Simulation summary

- CeAu2Mg (space group Fm-3m, cubic): WC (remark: doubtful) average Fermi velocity 2.088 10⁵ m/s
- MgLaGa2 (space group P4/mmm, tetragonal): rev-vdW-DF2 (remark: doubtful) average Fermi velocity 5.413 10⁵ m/s
- SrLiCu2 (space group R-3m): GGA-PBEsol average Fermi velocity 5.862 10⁵ m/s, G_Hill 21.06 GPa, aggregate Young's modulus Y (VRH) 53.61 GPa, elastic stiffness constant C11 78.37 GPa, elastic stiffness constant C12 27.59 GPa, elastic stiffness constant C13 17.90 GPa
- anti-CdI2-type Ta2C, applied [11-20]–[1-100] shear of +3.6%: LDA (VWN) (remark: doubtful) average Fermi velocity 3.874 10⁵ m/s
- Heusler ZrAu2In (space group Fm-3m): AM05 (remark: doubtful) average Fermi velocity 7.048 10⁵ m/s
- BaAu2 (space group P6/mmm, hexagonal): LDA (remark: doubtful) average Fermi velocity 6.337 10⁵ m/s
- InGaSb2 (space group Pmm2, orthorhombic): GGA-PBEsol (remark: doubtful) average Fermi velocity 10.08 10⁵ m/s
- face-centered cubic Pt, ε_biax = +2.25% in the (111) plane, all other strains zero: r²SCAN average Fermi velocity 4.086 10⁵ m/s, direction-averaged ω_p 8.504 eV, basal-plane Drude plasma energy ħω_p 8.352 eV, ħω_p,c 8.799 eV, direction-averaged ρλ 3.772 10⁻¹⁶ Ω m², product of resistivity and electron mean free path in the ab plane 3.986 10⁻¹⁶ Ω m² [measured: unstrained Pt (Fm-3m): plasma energy = 5.1 eV, plasma energy = 6.6 eV (300 K, infrared Drude fit)]
- Nb3In (space group P4/mmm): LDA (remark: doubtful) average Fermi velocity 3.346 10⁵ m/s
- WAl2Cu (space group P4/mmm, tetragonal), constrained to the WPt2Cu lattice: r²SCAN (remark: doubtful) average Fermi velocity 5.660 10⁵ m/s
- AuIn2 (space group P4/mmm, tetragonal): AM05 (remark: doubtful) average Fermi velocity 10.18 10⁵ m/s
- MgYPdRh (space group F-43m, cubic), constrained to the MgYPdAu lattice: LDA average Fermi velocity 4.673 10⁵ m/s
- AuSn2In (space group I4/mmm), on the lattice of AuAg2In: mBEEF (remark: doubtful) average Fermi velocity 14.70 10⁵ m/s
- Lu2RhNi (space group P4/mmm, tetragonal): MS-PBEl average Fermi velocity 5.635 10⁵ m/s
- VPd (space group P4/nmm, tetragonal): GGA-PBEsol (remark: doubtful) average Fermi velocity 2.354 10⁵ m/s, ħω_p,c 3.342 eV
- W2CrFe (space group Fm-3m, cubic): r²SCAN (remark: doubtful) average Fermi velocity 2.993 10⁵ m/s